{"compound": "alpha-Ga4GeO8", "method": "PBE+D3", "reciprocal of the direction-averaged inverse hole effective mass [m_e]": 3.126}
{"compound": "GaAlO3", "space_group": "R3m", "system": "(11-20) biaxial strain, ε = +1.6%", "method": "DFT-PBEsol", "reciprocal of the direction-averaged inverse hole effective mass [m_e]": 0.781, "E_strain [meV/atom]": 4.899, "average in-plane stress (σxx + σyy)/2 (tensile > 0) [GPa]": 5.363}
{"compound": "SiO2 (silicon(IV) oxide)", "space_group": "Pna21", "method": "SCAN", "remark": "doubtful", "reciprocal of the direction-averaged inverse hole effective mass [m_e]": 2.268}
{"compound": "Mg7SeSTe5", "space_group": "Cm", "method": "DFT (LDA)", "reciprocal of the direction-averaged inverse hole effective mass [m_e]": 0.668}
{"compound": "MgCd5S3Se3", "space_group": "Pm", "method": "DFT-PBE", "reciprocal of the direction-averaged inverse hole effective mass [m_e]": 0.301}
{"compound": "calcite calcium carbonate", "space_group": "R-3c", "system": "+1.6% (0001) biaxial strain, out-of-plane dimension fixed", "method": "DFT-r2SCAN", "reciprocal of the direction-averaged inverse hole effective mass [m_e]": 2.805, "E_strain [meV/atom]": 3.631, "average in-plane stress (σxx + σyy)/2 (tensile > 0) [GPa]": 3.358}
{"compound": "MgZnO2", "space_group": "Pm", "method": "DFT (LDA)", "reciprocal of the direction-averaged inverse hole effective mass [m_e]": 1.044}
{"compound": "Al4P3As", "space_group": "Amm2", "method": "PW91", "reciprocal of the direction-averaged inverse hole effective mass [m_e]": 0.305}
{"compound": "As2S2Te", "space_group": "I41md", "method": "r²SCAN+D3(BJ)", "reciprocal of the direction-averaged inverse hole effective mass [m_e]": 1.162}
{"compound": "ZnSc2O4", "space_group": "Fd-3m", "method": "optB88-vdW", "reciprocal of the direction-averaged inverse hole effective mass [m_e]": 0.975}
{"compound": "Mg2Br3I", "space_group": "P3m1", "method": "DFT (LDA)", "reciprocal of the direction-averaged inverse hole effective mass [m_e]": 0.564}
{"compound": "CuPt-ordered Ga2PAs", "space_group": "R3m", "method": "PBE+D3", "reciprocal of the direction-averaged inverse hole effective mass [m_e]": 0.121}